DFT results

- Mo(OH)3·H2O (P1, no. 1): r2SCAN+U+rVV10 formation energy -1.3 eV/atom